formula & space group & system & theory & result \\
\hline
Pt$_2$S$_2$SeTe & C2/m & +1% [010] uniaxial strain & r2SCAN+D3(BJ) & distance from Te to its farthest first-shell neighbor 2.679 angstrom; mean lateral strain ε$_{lat}$ -0.925 % \\
HgZnSTe & Pmm2 & - & DFT (PBE) & distance from Te to its farthest first-shell neighbor 2.825 angstrom \\
iron(II) telluride & Cmme & (001) biaxial strain, ε = +2.4% & rev-vdW-DF2 & distance from Te to its farthest first-shell neighbor 2.539 angstrom; strain component in the direction normal to (001) -1.717 % \\
Hf$_2$Sn$_2$S$_7$Te & Cm & external pressure of 4 GPa & r2SCAN meta-GGA & distance from Te to its farthest first-shell neighbor 2.902 angstrom; volume strain ε$_V$ -7.698 % \\
MgMnTe$_2$ & Cm & +1.5% [001] uniaxial strain & DFT (PBEsol) & distance from Te to its farthest first-shell neighbor 2.814 angstrom; mean lateral strain ε$_{lat}$ -0.514 % \\
ZnCd2Hg3S3Te3 & Cm & +0.5% biaxial strain in the (001) plane & r2SCAN meta-GGA & distance from Te to its farthest first-shell neighbor 2.831 angstrom; strain component in the direction normal to (001) -0.398 % \\
HfPtTe$_4$ & P2/m & external pressure of 4 GPa & r2SCAN+D3(BJ) & distance from Te to its farthest first-shell neighbor 2.852 angstrom; volume strain ε$_V$ -10.02 % \\
In$_2$SbAsSeTe$_5$ & Pm & (001) biaxial strain, ε = -1% & PBE+D3(BJ) & distance from Te to its farthest first-shell neighbor 3.094 angstrom; strain component in the direction normal to (001) 1.280 % \\
CdHg2Te3 & C2 & -1.5% uniaxial strain along [100] & DFT (PBE) & distance from Te to its farthest first-shell neighbor 2.945 angstrom; mean lateral strain ε$_{lat}$ 0.850 % \\
Sn2Ge2SeTe3 & Cm & -0.8% uniaxial strain along [001] & DFT (PBE) & distance from Te to its farthest first-shell neighbor 3.360 angstrom; mean lateral strain ε$_{lat}$ 0.302 % \\
ordered Bi$_2$Se$_{1.5}$Te$_{1.5}$ & Pm & (001) biaxial strain, ε = +1% & PBE+D3(BJ) & distance from Te to its farthest first-shell neighbor 3.325 angstrom; strain component in the direction normal to (001) -1.140 % \\
lanthanum tritelluride & Cmcm & +1% [010] uniaxial strain & PBE+D3(BJ) & distance from Te to its farthest first-shell neighbor 3.400 angstrom; mean lateral strain ε$_{lat}$ -0.092 % \\
Cd$_6$S$_3$Se$_2$Te & Cm & -0.8% [010] uniaxial strain & DFT (PBEsol) & distance from Te to its farthest first-shell neighbor 2.786 angstrom; mean lateral strain ε$_{lat}$ 0.285 % \\
Pt$_3$TeSe$_5$ & Cm & (010) biaxial strain, ε = -1.6% & PBE+D3(BJ) & distance from Te to its farthest first-shell neighbor 2.634 angstrom; strain component in the direction normal to (010) 0.928 % \\
Bi$_4$O$_4$TeSe & Cmmm & -1% [010] uniaxial strain & r2SCAN meta-GGA & distance from Te to its farthest first-shell neighbor 3.955 angstrom; mean lateral strain ε$_{lat}$ 0.209 % \\